DFT results

| compound | symmetry | case | theory | remark | result |
|---|---|---|---|---|---|
| B2PSb | R3m | -1% uniaxial deformation along [11-20] | DFT-r2SCAN | without LO-TO splitting | maximum zone-center phonon frequency (no LO-TO splitting) 784 cm⁻¹ |
| Rh2CuAl3 | P3m1 | - | DFT-r2SCAN | doubtful | ρλ along the c-axis 29.15 10⁻¹⁶ Ω m² |
| GaIn4P2As3 | Imm2 | (001)-plane biaxial strain: +2% | SevenNet-l3i5+D3(BJ) (machine-learned potential) | without LO-TO splitting | maximum zone-center phonon frequency (no LO-TO splitting) 328 cm⁻¹ |
| CaAl2B2O7 | R32 | at 8 GPa | r2SCAN+D4 | - | lowest zone-center optical phonon frequency (negative if imaginary) -94.16 cm⁻¹; mean electronic dielectric constant ε_∞ 2.430; direction-averaged n(0) 1.559; birefringence (n_e − n_o) -0.070 |